| Crystal | Symmetry | Case | Theory | Result |
|---|---|---|---|---|
| ZrTaP | P-62m | - | LDA | electronic DOS in a window of about ±0.2 eV centered on the Fermi energy 0.854 states/eV per atom |
| triclinic Ti4Ta4CrMo | P-1 | ε_biax = -3.6% in the (001) plane, all other strains zero | HSE06 | electronic DOS in a window of about ±0.2 eV centered on the Fermi energy 0.821 states/eV per atom; total energy per atom referenced to zero strain 56.24 meV atom⁻¹; average in-plane stress (σxx + σyy)/2 (tensile > 0) -16.30 GPa |
| ScRuGa | Imma | - | optB88-vdW | electronic DOS in a window of about ±0.2 eV centered on the Fermi energy 0.694 states/eV per atom |
| tetragonal Mg2GaSn | I4/mmm | keeping the Mg2AlSn lattice | PBEsol | electronic DOS in a window of about ±0.2 eV centered on the Fermi energy 0.414 states/eV per atom; mean magnitude of the group velocity on the Fermi surface 12.57 10⁵ m/s; intraband plasma frequency ωp (isotropic average) 9.322 eV; intraband plasma frequency ωp (E ∥ ab) 9.871 eV; intraband plasma frequency ωp (E ∥ c) 8.113 eV; ⟨ρλ⟩ (orientational average) 7.654 10⁻¹⁶ Ω m² |